crystal  space group  system  functional  remark  electron affinity [eV]  lab value
Hf2SnS3Se3  -  sheet  PBE  -  5.5  -
T2-MgAl2C2(10-11)  P-3m1  7.9 Å thick film  r²SCAN  -  1.9  -
wurtzite zinc sulfide(10-10)  -  6.6 Å thick film  PBEsol  -  3.6  ZnS (phase not stated): electron affinity = 4 eV
ZrV2O6H2  -  neutral vanadium vacancy defect in a sheet, supercell of 33 atoms  HSE06  doubtful  4.7  -
BiSbTe3  R3m  sheet, 1 layer  HSE06  doubtful  4.2  -
chalcopyrite zinc tin phosphide(110)  I-42d  4.0 Å thick film  PBEsol  -  4.3  ZnSnP2 (chalcopyrite, I-42d): electron affinity = 4.25 eV
MgCd4Se3Te2(11-20)  R3m  4.4 Å thick film  LAK  -  3.4  -
Pb4S3Se  R-3m  (11-20) surface, 10.5 Å film  HSE03  -  4.2  -